DFT results

LuZrPt3Au (Cm, no. 8) was studied in DFT (PBE), where its volume equals 19 Å³ per atom.